r²SCAN+D3(BJ) run on AuSe6Br2 in No. 2, Cl substituting for Br, substituted fraction x = 1/6 (remark: doubtful: the average over energy may be far from the value at the Fermi level itself, and can even change the other way) finished: density of electronic states g(E) within roughly 0.4 eV on either side of the Fermi level = 0.291 states/eV per atom
vdW-DF2 run on Mg2ZrPt3 in No. 164, In substituting for Mg (site 3 of 3), substituted fraction x = 1/12 finished: density of electronic states g(E) within roughly 0.4 eV on either side of the Fermi level = 0.492 states/eV per atom
MS-B86bl run on Ga4Al4N7As in No. 8, Hg substituting for Al (site 3 of 4), doped with 25% mercury (remark: doubtful: the k-mesh, or the interpolation on it, may be too coarse) finished: density of electronic states g(E) within roughly 0.4 eV on either side of the Fermi level = 0.142 states/eV per atom
DFT (PBEsol) run on Sr2CoCuP2 in No. 187, neutral P on the Cu site, 24-atom simulation cell finished: density of electronic states g(E) within roughly 0.4 eV on either side of the Fermi level = 0.602 states/eV per atom, DOS spin polarization near EF = -19.88 %, highest spin moment of any atom = 0.697 Bohr magnetons
DFT (PBEsol) run on TiMoAuAl in No. 47, Hf substituting for Ti, substituted fraction x = 1/8 finished: density of electronic states g(E) within roughly 0.4 eV on either side of the Fermi level = 0.649 states/eV per atom
DFT (PBEsol) run on Heusler Co2FeSi, Ge substituting for Fe, substituted fraction x = 1/8 finished: density of electronic states g(E) within roughly 0.4 eV on either side of the Fermi level = 1.091 states/eV per atom, DOS spin polarization near EF = -66.55 %, net spin magnetic moment per cell = 38.53 Bohr magnetons, highest spin moment of any atom = 2.752 Bohr magnetons
hybrid DFT (HSE06) run on Nb6O in No. 12 finished: density of electronic states g(E) within roughly 0.4 eV on either side of the Fermi level = 0.506 states/eV per atom
hybrid DFT (HSE06) run on diiron silicide in No. 164 finished: density of electronic states g(E) within roughly 0.4 eV on either side of the Fermi level = 0.376 states/eV per atom, DOS spin polarization near EF = -23.18 %, highest spin moment of any atom = 2.966 Bohr magnetons
vdW-DF run on MoNiAl10 in No. 148, Mn substituting for Ni, substituted fraction x = 1/4 finished: density of electronic states g(E) within roughly 0.4 eV on either side of the Fermi level = 0.468 states/eV per atom
DFT (LDA) run on Mn2Fe4Pt3Ni3 in No. 99 finished: density of electronic states g(E) within roughly 0.4 eV on either side of the Fermi level = 1.054 states/eV per atom, DOS spin polarization near EF = -23.53 %
TASK run on Ti2Sn in No. 194, Sb substituting for Sn, doped with 6.25% antimony finished: density of electronic states g(E) within roughly 0.4 eV on either side of the Fermi level = 0.731 states/eV per atom
DFT (LDA) run on antiperovskite Mn4N in Pm-3m, In substituting for Mn (12-fold site), 1 in 32 finished: density of electronic states g(E) within roughly 0.4 eV on either side of the Fermi level = 1.018 states/eV per atom, DOS spin polarization near EF = 0.18 %, net spin magnetic moment per cell = 95.05 Bohr magnetons, highest spin moment of any atom = 3.916 Bohr magnetons